Q: What does DFT-PBEsol give for the point defect N<sub>O</sub> (next to 6 Mg) in magnesium zinc oxide (Mg<sub>5</sub>ZnO<sub>6</sub>) (space group C2/m) (1 in 12) (remark: doubtful)?
A: The net spin moment of the cell is 1 μB and the largest spin moment on one atom is 0.607 μB.

Q: What does DFT-r2SCAN give for the point defect Al<sub>As</sub>[0] (next to 1 Ga and 3 In) in indium gallium aluminum arsenide (In<sub>2</sub>GaAlAs<sub>4</sub>) (space group R3m) (32-atom cell) (remark: doubtful)?
A: The net spin moment of the cell is 0.213 μB and the largest spin moment on one atom is 0.015 μB.